r2SCAN and HSE06 gives Ba2(O2)F6 [P-1, no. 2] a frequency ω of the strongest infrared-active mode of 142 cm^-1, an IR intensity of the most intense mode of 612 km/mol, a summed IR intensity ΣI_IR of 2264 km/mol and a maximum polar-mode LO frequency ωLO of 358 cm^-1. r2SCAN+rVV10 and r2SCAN gives CuMgInTe3 [Cm, no. 8] a frequency ω of the strongest infrared-active mode of 265 cm^-1, an IR intensity of the most intense mode of 219 km/mol, a summed IR intensity ΣI_IR of 929 km/mol and a maximum polar-mode LO frequency ωLO of 279 cm^-1. r2SCAN and HSE06 predicts that Ag2RuF6 [C2/m, no. 12] has a frequency ω of the strongest infrared-active mode of 560 cm^-1, an IR intensity of the most intense mode of 877 km/mol, a summed IR intensity ΣI_IR of 2530 km/mol and a maximum polar-mode LO frequency ωLO of 655 cm^-1. r2SCAN+rVV10 and r2SCAN predicts that ZrS2 [P63mc, no. 186] has a frequency ω of the strongest infrared-active mode of 162 cm^-1, an IR intensity of the most intense mode of 2366 km/mol, a summed IR intensity ΣI_IR of 2463 km/mol and a maximum polar-mode LO frequency ωLO of 349 cm^-1. DFT (r2SCAN) predicts that CsLi(NH2)2 [P6222, no. 180] has a frequency ω of the strongest infrared-active mode of 552 cm^-1, an IR intensity of the most intense mode of 386 km/mol, a summed IR intensity ΣI_IR of 2109 km/mol and a maximum polar-mode LO frequency ωLO of 3488 cm^-1. DFT (r2SCAN) predicts that Ca2NbO3N [Cmc21, no. 36] has a frequency ω of the strongest infrared-active mode of 745 cm^-1, an IR intensity of the most intense mode of 1130 km/mol, a summed IR intensity ΣI_IR of 8583 km/mol and a maximum polar-mode LO frequency ωLO of 973 cm^-1. r2SCAN+U and HSE06 predicts that BaVF5 [C2/c, no. 15] has a frequency ω of the strongest infrared-active mode of 537 cm^-1, an IR intensity of the most intense mode of 820 km/mol, a summed IR intensity ΣI_IR of 2334 km/mol and a maximum polar-mode LO frequency ωLO of 671 cm^-1. DFT (r2SCAN) gives rhombohedral KNbO3 [R3m, no. 160] a frequency ω of the strongest infrared-active mode of 230 cm^-1, an IR intensity of the most intense mode of 4154 km/mol, a summed IR intensity ΣI_IR of 9145 km/mol and a maximum polar-mode LO frequency ωLO of 819 cm^-1. DFT (r2SCAN) predicts that Tl3PO4 [P63] has a frequency ω of the strongest infrared-active mode of 983 cm^-1, an IR intensity of the most intense mode of 2204 km/mol, a summed IR intensity ΣI_IR of 5382 km/mol and a maximum polar-mode LO frequency ωLO of 1027 cm^-1. DFT (r2SCAN) predicts that SrCaGe [Pnma, no. 62] has a frequency ω of the strongest infrared-active mode of 98 cm^-1, an IR intensity of the most intense mode of 194 km/mol, a summed IR intensity ΣI_IR of 945 km/mol and a maximum polar-mode LO frequency ωLO of 209 cm^-1. DFT (r2SCAN) predicts that 10H-SiC [P3m1, no. 156] has a frequency ω of the strongest infrared-active mode of 800 cm^-1, an IR intensity of the most intense mode of 1671 km/mol, a summed IR intensity ΣI_IR of 2589 km/mol and a maximum polar-mode LO frequency ωLO of 978 cm^-1. When SiC (3C, F-43m) is measured, the zone-centre LO phonon is 972 cm⁻¹ (bulk value). DFT (r2SCAN) predicts that K2PdF6 [P-3m1] has a frequency ω of the strongest infrared-active mode of 587 cm^-1, an IR intensity of the most intense mode of 708 km/mol, a summed IR intensity ΣI_IR of 1370 km/mol and a maximum polar-mode LO frequency ωLO of 634 cm^-1. DFT (r2SCAN) gives ZnGa4As4S [R3m, no. 160] a frequency ω of the strongest infrared-active mode of 273 cm^-1, an IR intensity of the most intense mode of 854 km/mol, a summed IR intensity ΣI_IR of 2308 km/mol and a maximum polar-mode LO frequency ωLO of 360 cm^-1. DFT (r2SCAN) predicts that CaGa2P2 [P63/mmc, no. 194] has a frequency ω of the strongest infrared-active mode of 302 cm^-1, an IR intensity of the most intense mode of 1646 km/mol, a summed IR intensity ΣI_IR of 2635 km/mol and a maximum polar-mode LO frequency ωLO of 361 cm^-1. r2SCAN+rVV10 and r2SCAN predicts that W2MoSe4S2 [P3m1, no. 156] has a frequency ω of the strongest infrared-active mode of 291 cm^-1, an IR intensity of the most intense mode of 91.7 km/mol, a summed IR intensity ΣI_IR of 134 km/mol and a maximum polar-mode LO frequency ωLO of 425 cm^-1. r2SCAN+U and HSE06 predicts that NiB4O7 [Cmcm, no. 63] has a frequency ω of the strongest infrared-active mode of 883 cm^-1, an IR intensity of the most intense mode of 2270 km/mol, a summed IR intensity ΣI_IR of 11731 km/mol and a maximum polar-mode LO frequency ωLO of 1340 cm^-1. DFT (r2SCAN) predicts that Ga3Al2P3S3 [Pmm2, no. 25] has a frequency ω of the strongest infrared-active mode of 517 cm^-1, an IR intensity of the most intense mode of 863 km/mol, a summed IR intensity ΣI_IR of 4497 km/mol and a maximum polar-mode LO frequency ωLO of 552 cm^-1. DFT (r2SCAN) gives Ca4(CN2)N2 [Pnma] a frequency ω of the strongest infrared-active mode of 2050 cm^-1, an IR intensity of the most intense mode of 1947 km/mol, a summed IR intensity ΣI_IR of 8741 km/mol and a maximum polar-mode LO frequency ωLO of 2087 cm^-1. r2SCAN+U and HSE06 gives SrV2O(PO4)2 [Pnma, no. 62] a frequency ω of the strongest infrared-active mode of 1068 cm^-1, an IR intensity of the most intense mode of 1475 km/mol, a summed IR intensity ΣI_IR of 11979 km/mol and a maximum polar-mode LO frequency ωLO of 1250 cm^-1. DFT (r2SCAN) gives BaSiN2 [Cmce] a frequency ω of the strongest infrared-active mode of 961 cm^-1, an IR intensity of the most intense mode of 1064 km/mol, a summed IR intensity ΣI_IR of 4621 km/mol and a maximum polar-mode LO frequency ωLO of 1065 cm^-1. DFT (r2SCAN) gives Ba(BF4)2 [C2/m, no. 12] a frequency ω of the strongest infrared-active mode of 1083 cm^-1, an IR intensity of the most intense mode of 1652 km/mol, a summed IR intensity ΣI_IR of 4768 km/mol and a maximum polar-mode LO frequency ωLO of 1215 cm^-1. r2SCAN and HSE06 gives Ba2SrY2Cu2PtO10 [C2/m, no. 12] a frequency ω of the strongest infrared-active mode of 577 cm^-1, an IR intensity of the most intense mode of 2023 km/mol, a summed IR intensity ΣI_IR of 11206 km/mol and a maximum polar-mode LO frequency ωLO of 681 cm^-1. r2SCAN+U and HSE06 gives Sr2Co3O8 [P-1, no. 2] a frequency ω of the strongest infrared-active mode of 536 cm^-1, an IR intensity of the most intense mode of 1892 km/mol, a summed IR intensity ΣI_IR of 9313 km/mol and a maximum polar-mode LO frequency ωLO of 728 cm^-1. r2SCAN+rVV10 and r2SCAN gives AgZn2GaTe4 [I-42m, no. 121] a frequency ω of the strongest infrared-active mode of 177 cm^-1, an IR intensity of the most intense mode of 346 km/mol, a summed IR intensity ΣI_IR of 1032 km/mol and a maximum polar-mode LO frequency ωLO of 220 cm^-1.